Simulation summary

Calculations on a substitutional nitrogen impurity at the oxygen site next to a substitutional nitrogen impurity at the oxygen site in bixbyite indium oxide (charge +3, spin 1/2, about C1 symmetry, nucleus: In with 5 O at 2.09 to 2.20 Å and 1 N at 2.45 Å, 3.25 Å from the atom with the most spin) with PBEsol on HSE06 geometries yield a quadrupole coupling eQVzz/h of ¹¹⁵In of 159 MHz and a net spin on the atom (in its Voronoi cell) of 0.031 electrons. Calculations on interstitial oxygen next to a substitutional silicon impurity at the gallium site in monoclinic IGZO (space group P2/m) (Ga and Zn ordered in rows, charge 0, spin 1/2, about C1 symmetry, nucleus: In with 6 O at 2.14 to 2.26 Å, 3.59 Å from the atom with the most spin) with DD-PBE0 on HSE06 geometries (remark: this charge is never the stable one; the sign means little, as η is near 1) yield a quadrupole coupling eQVzz/h of ¹¹⁵In of -174 MHz.